Simulation summary

Ca on La's site in rhombohedral LaAlO3 [R-3c] (in its lowest form at each charge) was studied in HSEsol (remark: not checked against measurements), where its trap level Et − Ev (-1/0) equals 0.24 eV.
Within HSE, a tantalum dopant on a gallium site in GaP (net spin moment: 1 μB for charge +1, 2 μB for charge 0) (remark: such barriers missed their lab check, and real ones can be far lower) is found to have a hole capture barrier from Marcus theory (initial charge state 0) of 1.11 eV.
Within r²SCAN, an O atom (bonded to 3 In and 1 Ga; 3.76 Å from the defect) at an O vacancy holding one H (charge -1; as H on metal; the missing O was bonded to 2 In and 1 Ga; nearest metals Ga at 1.9 Å, In at 2.1 Å, In at 2.3 Å, In at 3.2 Å and Ga at 3.3 Å) in amorphous In-Ga oxide (In:Ga = 2:1) (remark: such values missed their lab check; a learned potential made the glass; metals trap two of the electrons, and in HSE06 such forms are almost never as stable as charge +1) is found to have an oxygen-17 quadrupolar coupling C_Q of -1.39 MHz and an EFG tensor asymmetry of 0.64.
H at an interstitial site in amorphous In-Mg oxide (In:Mg = 5:1 at. ratio) (145-atom cell, configuration 6, Fermi energy at the conduction band edge, ½H2 reference) was studied in HSE (remark: a learned potential made the glass; not checked against measurements), where its formation energy of the most favorable site in the +1 charge state equals -1.67 eV and its defect formation energy at the lowest-energy site (q = -1, only the hydride counted for q = -1) equals 1.22 eV.
A C atom (bonded to 3 H and C; 2.6 Å above the adsorbate-free surface's top heavy atom; one of 2 alike) of intact adsorbed AlEt3 on β-Si3N4 (0001) surface holding 6.0 F atoms and 6.0 NH species per nm² (coverage 0.67 × 10¹⁴ cm⁻²) was studied in HSE06 ΔSCF on r2SCAN+rVV10 geometries (remark: its lab check passed, but had no case like this; at best metastable, as a reacted form is lower), where its C 1s core ionization energy (relative to the vacuum level of the surface with no adsorbate, calibrated using one experimental peak) equals 289.19 eV.
Within RPBE on rescaled r2SCAN geometries, the defect complex of As_Si with off-centre O_Ni in NiSi [Pnma] (MnP prototype, 96 atoms in the defect-free supercell) (remark: not checked against measurements; may include binding to the vacancy beside O) is found to have an Eb of the most stable configuration found (Eb > 0 for attraction) of 0.482 eV.
HCN* → CH* + N* on the Mo/Si-terminated (110) surface of tetragonal MoSi2 was studied in rev-vdW-DF2 (remark: this method missed its lab check), where its energy barrier for the surface reaction from the adsorbed initial state equals 1.34 eV and its apparent activation barrier, referenced to the gas-phase reactant equals -0.88 eV.
Within HSE, In_P close to the Al2O3–InP(001) interface, InP In-terminated (1.1 Å into the InP from interface 2, the lower cation-terminated (001) face of InP against Al2O3, at a site bonded to 4 In) (remark: one site in one model; a metastable level; includes a wider rearrangement of the stack; this method missed its lab check) is found to have a defect level above the InP VBM for a change of charge from +1 to +2 with atoms frozen in the initial-state geometry of 0.48 eV, an ionic relaxation energy in charge state +2 after a vertical transition from charge state +1 of 0.56 eV and a ΔQ between the relaxed geometries of charge states +2 and +1 of 7.5 amu^½ Å.
Within TASK, substitutional C on an O site with added H near the amorphous SiO2/amorphous InGaZnO4 interface (2.5 Å from interface 2 on the amorphous InGaZnO4 side) (remark: one site in one model; a metastable level in HSE06; the glass itself may hold the carrier; the passivant doesn't stay bonded at the defect; includes a wider rearrangement of the stack; an unsure charge correction; its depth differs with its charge; the same calculation in HSE06 missed its lab check) is found to have an E(+6/+5) − EV, with EV of amorphous InGaZnO4 of 0.89 eV.
An indium dopant on a titanium site in Ti2N [P42/mnm] (chemical potentials bounded by the elemental phases or spontaneous vacancy formation, competing compounds not considered) was studied in PBEsol on r2SCAN geometries (remark: not checked against measurements), where its heat of solution of bulk indium at the Ti-rich limit equals 3.93 eV and its heat of solution of bulk indium at the N-rich limit equals 1.72 eV.
The removal of one surface atom as SiI4(g) on mixed H/I-terminated Si(110), made from the one-H-per-top-Si-atom surface by replacing 9.6 H per nm² with I (1.25 nm^2 surface supercell) was studied in r2SCAN+rVV10 (remark: not checked against measurements; a rebuilt layer, which a real surface needn't reach; an upper bound), where its ΔE_removal at the most favorable site found, with any ligands drawn from the surface equals 3.31 eV.
Within HSE, substitutional C on an O site with added F near the amorphous Al2O3/amorphous InGaZnO4 interface (1.2 Å from interface 1 on the amorphous InGaZnO4 side) (remark: one site in one model; its depth differs with its charge) is found to have a net spin magnetic moment in charge state -1 of 0.00 μB.
Ir(CH2CHCH2)(CO)3(ads) → Ir(CH2CHCH)(CO)3(ads) + H(ads) on Ir(211) at a NH precoverage of 7.7 nm⁻² (cell cross-section 1.82 nm^2) was studied in harmonic transition-state theory on rev-vdW-DF2 (remark: this method missed its lab check on clean surfaces' barriers; an adsorbed state may be short-lived; it may split as it lands; the barrier may be far too high, as the path may not begin at the reactant's lowest pose; the barrier may be far too high, as the top wasn't joined to the reactant; no saddle, as the path falls straight to the products; may be too fast, as any rise to the separated fragments isn't counted; further bonds break past the saddle), where its decadic logarithm of the forward rate coefficient in s⁻¹ at 200 °C equals 2.6, its decadic logarithm of the forward rate coefficient in s⁻¹ at 300 °C equals 4.4 and its decadic logarithm of the forward rate coefficient in s⁻¹ at 400 °C equals 5.7.
The reaction Et* + H* → C2H6 (ligand's removal by adsorbed hydrogen; following C2H6 → Et* + H*) on unpassivated Al(111) surface (periodic surface cell, 1.10 nm²) was studied in transition-state theory on rev-vdW-DF2//r2SCAN+rVV10 (remark: not checked against measurements), where its log10 of the rate constant in s⁻¹ at 100 °C equals 1.5, its log10 of the rate constant in s⁻¹ at 200 °C equals 4.0, its log10 of the rate constant in s⁻¹ at 300 °C equals 5.6 and its log10 of the rate constant in s⁻¹ at 400 °C equals 6.8.
Within r2SCAN molecular dynamics, a primary Al recoil in AlF3 (176-atom α-AlF3 supercell at 0 K, 6-fold F-coordinated recoil atom, v ∥ [-0.28 1 -0.72 -0.28], 24° to the nearest bond, b = 0.8 Å for the F atom 1.6 Å ahead, one trajectory, T_recoil = 74 eV) is found to have an instantaneous KE of the primary recoil (t = 3.43 fs) of 60.57 eV, an instantaneous KE of the primary recoil (t = 4.96 fs) of 45.43 eV, an instantaneous KE of the primary recoil (t = 7.29 fs) of 39.10 eV, an instantaneous KE of the primary recoil (t = 10.62 fs) of 37.27 eV, an instantaneous KE of the primary recoil (t = 16.15 fs) of 32.71 eV and an instantaneous KE of the primary recoil (t = 24.46 fs) of 23.11 eV.
Interstitial Ir in alpha-Al2O3 [R-3c] (charge +2, spin 1/2, about Ci symmetry, nucleus: Al with 6 O at 1.78 to 2.15 Å, 2.29 Å from the atom with the most spin, mean of 2 alike) was studied in HSE, where its aluminum-27 nuclear quadrupole coupling eQV_zz/h equals -4.37 MHz, its asymmetry parameter of the electric-field-gradient (EFG) tensor equals 0.13, its Voronoi spin population of the atom equals -0.003 electrons, its Ns↑ − Ns↓ in the atom's PAW sphere equals -0.001 electrons, its site-projected net spin of p character (PAW sphere) equals -0.002 electrons and its d-orbital spin population in the atom's PAW sphere equals -0.001 electrons.